Computed values

Compound  Case  Theory  Remark  Hf 4f7/2 binding energy (referenced to the vacuum level of the adsorbate-free surface, calibrated to one measured line) [eV]
surface-hydroxylated m-HfO2(-111) (2.3 OH_t and 2.3 OH_br per nm²)  surface Hf atom (bonded to H and 6 O; 2.1 Å below the adsorbate-free surface's top heavy atom) beside intact adsorbed AlHMe2, adsorbed at a surface density of 0.76 × 10¹⁴ per cm²  PBEsol ΔSCF on r2SCAN+rVV10 geometries  its lab check passed, but had no case like this; its calibration, in a metal, may not carry over; a bond of the surface opens; less sure for a transition metal in a compound  20.96